DFT results

According to r²SCAN, U2Si [Pnma] has a largest atomic moment of 1.74 μB, a magnetisation of 0.00 T, a size of the spin polarisation at Fermi level of 0.0 % and a lead of parallel spins over the best other order of -5 meV per magnetic atom.